compound  symmetry  system  theory  remark  calculated band-gap energy [eV]  observed
BeAgAuGeS4  I-4, #82  -  GW (G0W0 from r2SCAN)  -  1.54  -
Ni2PdSe4  Cmmm, #65  -  r2SCAN  -  0.00  -
BePb3S4  C2/m, #12  -  HSE06  -  1.88  -
Li2NbAsO6  R-3, #148  -  HSE06  -  4.29  -
SrLaN4  C2, #5  -  r2SCAN  -  0.00  -
Cu2NiIn  P4/mmm, #123  -  HSE06  -  0.00  -
Cd5Se2Te3  R3m, #160  -  r2SCAN  -  0.65  CdSe0.4Te0.6 (alloy): band gap = 1.32 eV (minimum of gap versus composition)
Na2BrF  P4/mmm  -  PBEsol+D3(BJ)  -  4.67  -
ZnGa2SnN4  I-4  -  rMGGAC  -  1.44  -
BaSrSn4As4  P2/m, #10  lattice fixed to that of BaSrGe4As4  r2SCAN+rVV10+SOC  -  0.00  -
CoCuAl2  Imm2, #44  -  HSEsol  -  0.00  -
KLi2As  R3m  on the lattice of KLi2P  B3LYP  -  1.28  -
AgAuAlGaSe4  I-4, #82  -  HSE06  -  1.23  -
C2F4  P21/c, #14  -  DSH  -  9.92  -
Ga2AsSb  P3m1  at 4 GPa  r2SCAN0  -  1.09  GaAs0.5Sb0.5 (alloy, F-43m) at ambient pressure: band gap = 0.81 eV
FeCo2In2Ga2  Fmmm, #69  -  r2SCAN  doubtful  0.00  -